Simulation summary

At the level of a mean-field microkinetic model on rev-vdW-DF2 (worse than guessing on published processes), thermal ALD of W on W(110) from WOCl4, then (CH3)3CNH2 (doses: 10 Pa for 2 s then 100 Pa for 10 s, with 5 s purges) (remark: this model missed its lab check; no growth of W; that may be false, as this functional puts deposition too far uphill) shows a net W growth per cycle (300 °C) of 0.00 atoms/nm² and a net W growth per cycle (400 °C) of 0.00 atoms/nm².